1. rhombohedral Co2PtNi2 [R3m, No. 160], (11-20) facet, 7.7 Å thick: MACE-MPA-0 (machine-learned potential) γ_surf 2.23 J m-2
2. trigonal BeZn2S3 [P3m1, No. 156], (11-20) facet, 3.7 Å thick: DFT (PBEsol) γ_surf 0.41 J m-2